Computed values

Ba2Mg2As2O (space group I4/mmm)
functional: PBEsol
remark: doubtful: the gap is so narrow that the bands may be inverted
hole conductivity effective mass (directional harmonic mean): 0.365 m₀